First-principles data

GaSiAsSe (P3m1)
functional: r²SCAN+rVV10
298 K rms displacement ⟨u_c²⟩^(1/2) of selenium atoms: 0.125 angstrom
r.m.s. amplitude of thermal vibration of Se transverse to the c-axis at T = 298 K: 0.094 angstrom

CdLaCsTe3 (Cmcm, #63), for T = 300 K
functional: r²SCAN+rVV10
median group velocity vg of the heat carriers in the direction of maximum thermal conductivity: 1.1 km/s
median relaxation time τ of the heat carriers in the direction of maximum thermal conductivity: 12 ps

Be2Si2AsP3 (C2)
functional: DFT (r2SCAN)
u_rms(Be) along a at 298 K: 0.086 angstrom
rms displacement u_rms of Be along [010] at T = 298 K: 0.086 angstrom
298 K rms displacement ⟨u_c²⟩^(1/2) of beryllium atoms: 0.086 angstrom
u_rms(Si) along a at 298 K: 0.071 angstrom
rms displacement u_rms of Si along [010] at T = 298 K: 0.072 angstrom
298 K rms displacement ⟨u_c²⟩^(1/2) of silicon atoms: 0.072 angstrom

BaScSe2F (P4/mmm)
functional: DFT (r2SCAN)
vibrational Helmholtz energy A_vib at 50 K: 29 meV/atom
vibrational Helmholtz energy A_vib at 100 K: 24 meV/atom
vibrational Helmholtz energy A_vib at 200 K: 2 meV/atom
vibrational Helmholtz energy A_vib at 298 K: -31 meV/atom
vibrational Helmholtz energy A_vib at 600 K: -175 meV/atom
vibrational Helmholtz energy A_vib at 1000 K: -424 meV/atom